Simulation summary

Task: estimate the HSE06+D3(BJ) result for a 2D sheet of orthorhombic AuF2 in Cmce, No. 64 (4L).
Answer: theoretical band gap 0.00 eV

Q: What does DFT-HSE06 give for tetragonal AsCsZn in P4/nmm, No. 129?
A: The theoretical band gap is 0.60 eV.

Task: estimate the HISS result for the (10-10) surface of V2Fe in P-3m1 (14.0 Å film).
Answer: theoretical band gap 0.00 eV

Q: What does HSE12s give for tetragonal AgLa5Zn4 in P4/mmm, No. 123?
A: The theoretical band gap is 0.00 eV.

Q: What does DFT-HSE06 give for the (010) surface plane of orthorhombic CHfN4Zr4 in Imm2, No. 44 (9.1 Å slab)?
A: The theoretical band gap is 0.00 eV.

Task: estimate the HISS+SOC result for a (110)-oriented slab of MgScZr2 (t ≈ 9 Å, outermost Mg atoms replaced with Cd).
Answer: theoretical band gap 0.00 eV

Q: What does HISS give for the (11-20) surface plane of rhombohedral AsHgP in R3m, No. 160 (20.3 Å slab) (remark: doubtful: the cells may differ in a second way, such as a distortion that only some of them made, so their differences needn't come from the stated change)?
A: The theoretical band gap is 0.00 eV.

Task: estimate the HISS result for GaAl2AsSb2 in I-4m2.
Answer: theoretical band gap 1.36 eV

Q: What does DFT-HSE06 give for the (110) surface plane of orthorhombic BaP2SrZn in Cmc21, No. 36 (8.2 Å slab)?
A: The theoretical band gap is 1.71 eV.

Q: What does DFT-HSE06 give for hexagonal Ag5Al in P-62m, No. 189?
A: The theoretical band gap is 0.00 eV.

Task: estimate the DFT-PBEsol result for the (111) surface plane of cubic BNb2Ru6 in Fm-3m, No. 225 (4.5 Å slab).
Answer: theoretical band gap 0.00 eV

Q: What does HSE06+D3(BJ) give for orthorhombic BrCl in Cmcm, No. 63?
A: The theoretical band gap is 3.01 eV.

Q: What does MS-B86bl give for monoclinic AgAuPd16 in C2/m, No. 12?
A: The theoretical band gap is 0.00 eV.

Task: estimate the SOGGA11-X result for tetragonal Ag3Ca4CuF4Te4 in I-42m, No. 121.
Answer: theoretical band gap 3.94 eV

Task: estimate the DFT-HSE06 result for a (0001)-oriented slab of FeMn3 (~12 Å thick ({0001} of the parent hexagonal lattice), outermost Fe replaced by Ni).
Answer: theoretical band gap 0.00 eV

Q: What does DFT-HSE06 give for the (001) surface plane of orthorhombic NbO3Sr (5.7 Å slab)?
A: The theoretical band gap is 0.00 eV.

Q: What does HSE06+D3 give for a 2D sheet of monoclinic AsCuF5 in C2/c, No. 15 (2L) (remark: not the ground state)?
A: The theoretical band gap is 3.72 eV.

Task: estimate the DFT-HSE06 result for tetragonal O4RuTa in I41md, No. 109 (remark: doubtful).
Answer: theoretical band gap 1.45 eV

Task: estimate the DFT-HSE06 result for the (10-10) surface of Sc2Pt3Sn in P-3m1 (11.9 Å film).
Answer: theoretical band gap 0.00 eV

Q: What does DFT (LDA) give for orthorhombic ordered Al0.5In0.5P0.25As0.25Sb0.5 in Amm2, No. 38 (remark: doubtful: the gap is so narrow that the bands may be crossed or inverted)?
A: The theoretical band gap is 0.08 eV.

Task: estimate the DFT-HSE06 result for the (10-10) surface plane of hexagonal CaInZn in P-62m, No. 189 (12.6 Å slab).
Answer: theoretical band gap 0.00 eV

Task: estimate the DFT-r2SCAN result for monoclinic B4Ti3V in Cm, No. 8.
Answer: theoretical band gap 0.00 eV

Q: What does HSE12s give for trigonal Cu2Pt in P-3m1, No. 164?
A: The theoretical band gap is 0.00 eV.

Task: estimate the DFT-PBEsol result for Be2HgZnTeSe3 in Cm.
Answer: theoretical band gap 0.57 eV